Computed values

Within r²SCAN+rVV10, Mo3VSe8 [P-6m2] is found to have a main component Vzz of the EFG tensor at V of -5.40 ×10²¹ V/m², an asymmetry parameter η of the V EFG tensor of 0.00, an abs(CQ) for V of 6.79 MHz and a position of the highest-frequency peak in the vanadium NQR spectrum of 1.46 MHz.